Computed values

| compound | space group | system | method | remark | result |
|---|---|---|---|---|---|
| MgNi2In4 | R-3m | (10-11) surface, 7.4 Å film | HSE12s | doubtful: it includes the strain energy of another functional's geometry | surface energy σ 0.86 J/m^2 |
| CoSb2O6 (cobalt antimonate) | P-31m | (10-11)-oriented surface, 9.4 Å thick film | r2SCAN meta-GGA | not the ground state | E_vac − E_VBM 6.47 eV |
| MnPtNi4 | P2/m | - | r2SCAN meta-GGA | - | bulk modulus 197 GPa |
| BaSr2In3 | - | (101) surface slab, roughly 8 Å in thickness, a {310} face of the cubic parent, outermost indium substituted with thallium | HSE12s | - | DOS within ~0.2 eV of EF 0.578 states/eV per atom |
| YFeAl4(001) surface | Pmma | 20.0 Å thick film | r2SCAN meta-GGA | - | surface energy σ 1.47 J/m^2 |
| WOF3 | - | V substituting for W in a sheet, 1 in 4 | DFT (PBEsol) | - | DOS within ~0.4 eV of EF 0.419 states/eV per atom; electron spin polarization in an energy window around EF -4.08 %; total spin magnetic moment of the cell 0.480 μ_B; max. atomic spin moment ms 0.556 μ_B |
| Cs2NbCl4Br2 | I4/mmm | - | DFT (PBEsol) | - | calculated band gap 0.00 eV |
| CrNbCN | R3m | - | DFT (PBEsol) | - | lowest zone-centre optic mode frequency (negative when imaginary) 189.9 cm⁻¹ |